crystal	system	method	remark	reaction energy from total electronic energies [eV]	reaction free energy at 200 °C with each gas at 1 bar [eV]	reaction free energy at 300 °C with each gas at 1 bar [eV]	reaction free energy at 400 °C with each gas at 1 bar [eV]
reaction Ru(cymene)(tmm)(g) + 4 H2(g) → Ru(s) + 7 C2H4(g)	cymene: p-cymene, tmm: trimethylenemethane	optB88-vdW//rev-vdW-DF2	this method missed its lab check, putting depositions too far uphill	1.89	-0.15	-0.64	-1.10
MoBr4 (g) + 4 SiH(CH3)3 (g) = Mo (s) + 4 SiBr(CH3)3 (g) + 2 H2 (g)	-	optB88-vdW//rev-vdW-DF2	this method missed its lab check, putting depositions too far uphill	-2.92	-3.23	-3.28	-3.34